First-principles data

| compound | symmetry | case | functional | remark | result |
|---|---|---|---|---|---|
| AlIn₇P₈ | F-43m | - | r²SCAN+rVV10 and r²SCAN | - | max. thickness-shear k² 0.0 %; largest effective e_31 of a substrate-clamped film 0.04 C/m2; maximum harvesting FOM (e_31,f)²/(ε_0ε_r) 0 GPa |
| BaCaCuO3 | C2/m | - | r²SCAN | - | Cu a-axis RMS displacement at 298 K 0.067 angstrom; root-mean-square displacement of copper atoms along b at 298 K 0.065 angstrom; u_rms of Cu along c at 298 K 0.083 angstrom; O a-axis RMS displacement at 298 K 0.080 angstrom; root-mean-square displacement of oxygen atoms along b at 298 K 0.084 angstrom; u_rms of O along c at 298 K 0.103 angstrom |
| Ge2V2O7 | C2/c | - | r²SCAN+U | - | Ge a-axis RMS displacement at 298 K 0.079 angstrom; root-mean-square displacement of germanium atoms along b at 298 K 0.079 angstrom; u_rms of Ge along c at 298 K 0.078 angstrom; V a-axis RMS displacement at 298 K 0.081 angstrom; root-mean-square displacement of vanadium atoms along b at 298 K 0.067 angstrom; u_rms of V along c at 298 K 0.076 angstrom |
| K₂PbO₆H₆ | R-3 | - | r²SCAN | - | Froehlich coupling parameter of the electron polaron 2.73; binding energy of the electron polaron 126 meV; electron-polaron mass m_pol 0.87 m₀; hole Fröhlich parameter α_h 8.25; mean longitudinal optical phonon energy 44 meV |
| WMn₂O₅ | C2/c | - | HSE06 | - | high-frequency dielectric constant 4.99; index of refraction (n) 2.23; double refraction 0.103; sub-bandgap reflectance 0.146; electronic polarizability 12.9 Å³ per formula unit |
| SrCaMgSbAs | Cmc21 | - | r²SCAN and r²SCAN+rVV10 | - | maximum Pockels coefficient r_max 2.06 pm/V; maximum electro-optic figure of merit n³r 48.6 pm/V; highest n³r normalized by the relative permittivity in the field direction 3.08 pm/V |
| CaSrO₂ | P4/mmm | valence-band holes | r²SCAN+SOC | - | thermopower at room temperature for a doping level of 1e+18 cm⁻³ 686 μV K⁻¹; thermopower at room temperature for a doping level of 1e+19 cm⁻³ 489 μV K⁻¹; thermopower at room temperature for a doping level of 1e+20 cm⁻³ 303 μV K⁻¹; thermopower at room temperature for a doping level of 1e+21 cm⁻³ 155 μV K⁻¹ |
| SrY2PdO5 | P4/mbm | - | r²SCAN | has imaginary modes | highest longitudinal-optic (LO) polar mode frequency 747 cm⁻¹ |
| FeSi₄P₄ | P1 | - | r²SCAN | signs depend on the cell's orientation | piezoelectric charge coefficient d21 -0.3 pC/N; piezoelectric charge coefficient d22 0.6 pC/N; piezoelectric charge coefficient d23 0.4 pC/N; piezoelectric charge coefficient d24 0.1 pC/N; piezoelectric charge coefficient d25 0.1 pC/N; piezoelectric charge coefficient d26 0.2 pC/N |
| CuH₂Se₂O₆ | P2₁/c | - | r²SCAN and HSE06 | - | position of the strongest infrared absorption band 3098 cm⁻¹; infrared intensity I_IR of the strongest IR-active phonon 3221 km/mol; total infrared absorption intensity 9541 km/mol; highest longitudinal-optic (LO) polar mode frequency 3160 cm⁻¹ |
| C40 TaSi₂ | - | at 300 K | r²SCAN | - | frequency at 50% cumulative lattice thermal conductivity 71 cm⁻¹; frequency at 90% cumulative lattice thermal conductivity 132 cm⁻¹ |
| Ca3RuO6 | P21/c | at 600 K | r²SCAN | - | median heat-carrier MFP 9.0 nm; median phonon group velocity (heat-carrying modes) 3.3 km s⁻¹; median relaxation time τ of the heat carriers 1.9 ps |
| Na2S2O3 | P21/c | - | r²SCAN | - | shortest S–O distance 1.48 angstrom; first-neighbor distance r(S–S) 2.01 angstrom; shortest Na–O distance 2.34 angstrom |
| wurtzite-stannite ZnCu₂GeS₄ | Pmn2₁ | - | r²SCAN | - | NLO coefficient d_powder 21.9 pm/V; maximum SHG coefficient d for parallel pump and harmonic polarizations 51.8 pm/V; Miller's delta 0.072 pm/V |
| half-Heusler NiMgSb | - | - | r²SCAN | - | max. phonon frequency 267 cm⁻¹; arithmetic mean of the phonon frequencies 177 cm⁻¹; Debye temperature from the mean phonon frequency 340 K; largest phonon band gap 61 cm⁻¹; phonon zero-point energy E_ZP 33.0 meV per atom; specific isochoric heat capacity c_v at T = 298 K 0.342 J/(g K) |
| Zn₂Sr₃P₄ | C2/m | at 300 K | r²SCAN | - | cubic force at classical thermal amplitudes (% of harmonic) 21; % of heat-carrying phonon scattering from 4ph processes 5; 100 × κ_C/(κ_P + κ_C) 4 |
| BeSiP₂ | I-42d | valence-band holes | HSE06+SOC | - | thermopower at 600 K for a doping level of 1e+18 cm⁻³ 638 μV K⁻¹; thermopower at 600 K for a doping level of 1e+19 cm⁻³ 441 μV K⁻¹; thermopower at 600 K for a doping level of 1e+20 cm⁻³ 249 μV K⁻¹; thermopower at 600 K for a doping level of 1e+21 cm⁻³ 88 μV K⁻¹ |
| IrSr₃LiO₆ | C2/c | - | r²SCAN | - | shortest Ir–O distance 1.93 angstrom; shortest Li–O distance 2.17 angstrom; shortest Sr–O distance 2.45 angstrom |
| Hf3Pd4As4 | Pm | - | r²SCAN+SOC | The undoped crystal's own electrons and holes change the coefficient by 10 μV/K or more up to 10²⁰ per cm³ at 300 K, up to 10²⁰ at 600 K and up to 10²¹ at 900 K, and the second set's often at heavier doping and lower temperature too. Those values, of which some even have their sign reversed, hang on the overlap, and on giving electrons and holes the same relaxation time. r2SCAN can close a real gap. HSE06 gives these bands no gap | n_i at room temperature 1.6e+20 cm⁻³; n_i at 600 K 2.2e+20 cm⁻³; n_i at 900 K 3.2e+20 cm⁻³ |
| AlInO₃ | Pnma | - | r²SCAN | - | position of the strongest infrared absorption band 487 cm⁻¹; infrared intensity I_IR of the strongest IR-active phonon 539 km/mol; total infrared absorption intensity 3950 km/mol; highest longitudinal-optic (LO) polar mode frequency 759 cm⁻¹ |
| SnCdCu₂Te₃Se | Cm | - | r²SCAN+rVV10 | may be too low, without LO-TO splitting | max. phonon frequency 213 cm⁻¹ |
| CsTi₃O₁₉P₅ | Cm | - | r²SCAN | - | RI for light linearly polarised in the direction θ = 29° (from z), φ = 180° (from x) 1.777; RI for light linearly polarised in the direction θ = 61° (from z), φ = 0° (from x) 1.791; refractive index for polarisation parallel to the b-axis 1.801 |
| Sr₂PO₃N | Pnma | valence-band holes | HSE06+SOC | - | thermopower at 900 K for a doping level of 1e+18 cm⁻³ 746 μV K⁻¹; thermopower at 900 K for a doping level of 1e+19 cm⁻³ 548 μV K⁻¹; thermopower at 900 K for a doping level of 1e+20 cm⁻³ 349 μV K⁻¹; thermopower at 900 K for a doping level of 1e+21 cm⁻³ 155 μV K⁻¹ |
| IrBaNaH₆ | F-43m | - | r²SCAN | - | highest longitudinal-optic (LO) polar mode frequency 1734 cm⁻¹ |